DFT results

AlN (space group P63mc), recoiling Al atom, wurtzite structure, bonded to 4 N, 192-atom cell at 0 K, kicked along [-0.52 1 -0.48 0.13], 41° from pointing at a bonded neighbour, on a line that passes 0.4 Å from the Al atom 3.1 Å ahead, one trajectory after a recoil of 61.6 eV
functional: RPBE on r²SCAN geometries
remark: not checked against measurements
total formation energy of the relaxed residual defects: 11.39 eV

α-quartz SiO₂ (space group P3₂21), F_O–Zr_Si complex, charge 0, spin 1/2, about C1 symmetry, nucleus: F with 1 Si at 1.69 Å and 1 Zr at 2.24 Å, part of the defect, 2.24 Å from the atom with the most spin
functional: HSE06
remark: this charge is never the stable one; in a test radical the isotropic part was over 25% off the all-electron value
principal value of A(¹⁹F) with the smallest magnitude: 400 MHz
principal value of A(¹⁹F) with the second-largest magnitude: 408 MHz
largest-magnitude principal value of the ¹⁹F hyperfine tensor: 772 MHz
AFC^core(¹⁹F): -74.1 MHz

VN (space group Fm-3m), in tension along [110], other stresses relaxed
functional: RPBE
remark: the same calculation in r2SCAN missed its lab check; in r2SCAN the structure is unstable, or nearly so, even before it's strained; earlier instabilities weren't tested
ideal strength in tension (first peak of the true stress vs. strain curve): 47.7 GPa

4H-SiC, Cl_C–Mg_Si complex, ground-state structure at each charge state q
functional: HSE06
remark: not checked against measurements
E_f(strained) − E_f(unstrained) for q = -1 at EF = E_VBM, hydrostatic ΔV/V0 = -1.5%: 390 meV
E_f(strained) − E_f(unstrained) for q = -1 at EF = E_VBM, hydrostatic ΔV/V0 = +1.5%: -386 meV
ΔE_form (-2% biaxial strain, (001) plane, q = -1, EF at VBM): 829 meV
ΔE_form (+2% biaxial strain, (001) plane, q = -1, EF at VBM): -1078 meV
strain-induced shift in formation energy for the lowest-energy defect orientation, uniaxial stress along [100], -1% strain, q = -1, EF = E_VBM: 73 meV
strain-induced shift in formation energy for the lowest-energy defect orientation, uniaxial stress along [100], +1% strain, q = -1, EF = E_VBM: -292 meV

protonolysis reaction SiH₂I₂(g) + CH₃C(O)OH(g) → SiHI₂OC(CH₃)(O)(g) + H₂(g)
functional: ωB97X-D3(BJ)
entropy of activation at 298 K with respect to the free reactants (singlet channel, 1 bar standard state): -176.2 J/(mol K)
change in zero-point energy on going from the free reactants to the singlet transition state: -4.3 kJ mol⁻¹

amorphous oxide with a metal composition of In:Ga:Zn = 1:3:6, O atom (bonded to 2 In and 2 Zn; 3.31 Å from the defect) at an O vacancy holding one H (charge +1; as H on metal; the missing O was bonded to 3 In and 1 Zn; nearest metals In at 2.2 Å, In at 2.5 Å, Zn at 2.5 Å, In at 2.5 Å and In at 3.0 Å)
functional: LAK on r²SCAN geometries
remark: such values missed their lab check; a learned potential made the glass
¹⁷O quadrupole coupling C_Q (eQV_zz/h): -2.60 MHz

amorphous InGaO_x (In/Ga = 2/1), O atom (bonded to 2 In and 2 Ga; 3.51 Å from the defect) at an O vacancy (charge 0; the missing O was bonded to 4 In; nearest metals In at 1.8 Å, In at 1.9 Å, In at 2.4 Å, In at 2.5 Å and Ga at 3.5 Å)
functional: r²SCAN
remark: not checked against measurements; a learned potential made the glass; with the core hole its sign may differ
initial-state O 1s core-level binding energy shift relative to the O average in the defect-free film: 0.33 eV
defect-induced initial-state shift in the O 1s binding energy of the same atom: -0.20 eV

ZnInGaO₄ (space group R3m), Ir_Zn center, ordered host, 1×10²⁰ defects per cm³ in charge state +3, excluding free-carrier scattering
functional: r²SCAN + T-matrix and Boltzmann transport
remark: this method missed its lab check on dopants that give free carriers; the real, disordered material conducts heat much less well
mean phonon-defect scattering rate at 0.5 THz (mass perturbation only): 0.022 ns⁻¹
mean phonon-defect scattering rate at 1 THz (mass perturbation only): 0.47 ns⁻¹
mean phonon-defect scattering rate at 1.5 THz (mass perturbation only): 4.7 ns⁻¹
mean phonon-defect scattering rate at 2 THz (mass perturbation only): 54 ns⁻¹
mean phonon-defect scattering rate at 3 THz (mass perturbation only): 43 ns⁻¹
mean phonon-defect scattering rate at 4 THz (mass perturbation only): 44 ns⁻¹

silicon-doped GaAlAs₂ (P-4m2) containing 6.8×10²⁰ cm⁻³ of substitutional Si_As (3.12% of that sublattice), chemically ordered alloy, periodic neutral impurities, r2SCAN lattice of the undoped host, spin-orbit coupling neglected
functional: r²SCAN
remark: not checked against measurements
calculated band gap Eg of the undoped host: 1.448 eV

free-standing (010) slab of polar orthorhombic (Pca21) Hf₀.₅Zr₀.₅O₂ with 6 cation layers, c as the polar axis, Hf layers alternating with Zr layers, each surface carrying 1 adsorbed HF per 27 Å²
functional: PBEsol on r²SCAN+rVV10 geometries
remark: not checked against measurements; the bare film is only metastable
total-energy change on adsorption per HF added to the pristine slab (negative if stabilizing): -2.221 eV

aqueous [Sr(C6H4O2)(OH)(H2O)6]⁻, distorted capped square antiprismatic, singlet, ligand bound by 2 phenolic O; ligand, in any protonation state: catecholate
functional: ωB97M-V/SMD//B3LYP-D4 with no outer waters
highest occupied molecular orbital (HOMO) energy: -6.998 eV
ε_LUMO (orbital may be diffuse): 0.547 eV
ΔG_solv (implicit solvent): -314.2 kJ mol⁻¹
dipole moment (origin at the center of mass): 6.36 D

bare W(110) slab, surface W atom (bonded to 10 W, and to Hf of the adsorbate; level with the adsorbate-free surface's top heavy atom; one of 2 alike) beside intact adsorbed HfCp(NMe2)3, at a coverage of 0.88/nm²
functional: RPBE ΔSCF on r²SCAN+rVV10 geometries
remark: its lab check passed, but had no case like this; partly dissociated, with a bond stretched by over 18%
EB(W 4f7/2) (EF = 0, calibrated to one experimental line): 30.92 eV
W 4f7/2 BE shift from the substrate signal: -0.47 eV